Calculations on tetragonal Pd₁₄GaSn in P4/mmm, #123 with r2SCAN yield a volume per atom of 15 Å3/atom. Calculations on trigonal TlFeNpO₆ in P3̄1c, #163 with r²SCAN+U yield a volume per atom of 13 Å3/atom. With r2SCAN, we obtain for Ca2Au4Al3 in Cmce a volume per atom of 20 Å3/atom. Calculations on LiCuHg2Br6 in P1 with r²SCAN+rVV10 yield a volume per atom of 26 Å3/atom.